We ran HSE06 hybrid DFT on ordered In0.5Al0.25Ga0.25Te0.75Se0.25 (space group Cm) and found that its energy of mixing from In2AlGaSe4 and In2AlGaTe4 in the Cm structure is 0.076 meV/atom.